Calculated properties

- H2O adsorbed on NiSi(111) exposing both Ni and Si atoms: rev-vdW-DF2 smallest bond length between O of the adsorbate and Si of the surface 1.99 Å, O-H bond length of the adsorbed species 0.99 Å
- CO2 surface species on a NiSi2(111) slab with silicon termination: rev-vdW-DF2 smallest bond length between O of the adsorbate and Si of the surface 1.75 Å, smallest bond length between C of the adsorbate and Ni of the surface 1.99 Å, smallest bond length between C of the adsorbate and Si of the surface 2.00 Å, O-C bond length of the adsorbed species 1.39 Å